First-principles data

r2SCAN + SOC predicts that electrons in AlH3O3 (space group P212121) has a S (900 K, doping 1e+18 cm⁻³) of -529 μV K⁻¹, a S (900 K, doping 1e+19 cm⁻³) of -332 μV K⁻¹ and a S (900 K, doping 1e+20 cm⁻³) of -151 μV K⁻¹.
HSE06 + SOC gives electrons in ordered Mg0.25Zn0.75O (space group Cm) a highest power factor normalised by the relaxation time at 300 K of 2.2 ×10¹⁰ W/(m K² s), a highest power factor normalised by the relaxation time at 600 K of 6.1 ×10¹⁰ W/(m K² s) and a highest power factor normalised by the relaxation time at 900 K of 11 ×10¹⁰ W/(m K² s).